DFT results

Crystal	System	Functional	Remark	Bader charge of the kicked Ge (before the kick) [e]	Mean Bader charge of the Ge bonded to it (before the kick) [e]
bare buckled-dimer Ge(100)-p(2×2) + Br (12.5 nm⁻²)	recoil ejection of GeBr2 from the surface, 1.28 nm² cell, 0 K, initial velocity along the outward normal given to the whole GeBr2 unit, which is anchored by 2 Ge-Ge bonds and whose Ge sits 1.57 Å below the top atom	DFT (r2SCAN)	Bader's method divides the host's own bonds unreliably	0.79	0.58